With PBEsol ΔSCF on r2SCAN+rVV10 geometries, we obtain for a surface Zr atom (bonded to 6 O, and to S of the adsorbate; 1.3 Å below the adsorbate-free surface's top heavy atom) beside reacted BuSH (split into C4H9S (on Zr) and H (on O)) on ZrO₂(1̄11) (monoclinic, clean surface) (coverage 0.75 per nm²) (remark: its lab check passed, but had no case like this; its calibration, in a metal, may not carry over; other products may be lower; less sure for a transition metal in a compound) a Zr 3d5/2 BE (vs. E_vac of the adsorbate-free surface, one-point calibration to experiment) of 186.19 eV.